First-principles data

When MgAg11Bi4Se16 (space group I-4m2, #119) is calculated with DFT (PBEsol), the mean density of states in a window of roughly ±0.4 eV centred on EF is 0.546 states/eV per atom.
When Ta3Cu2 (space group Fmmm, #69) is calculated with DFT (r2SCAN), the mean density of states in a window of roughly ±0.4 eV centred on EF is 0.537 states/eV per atom.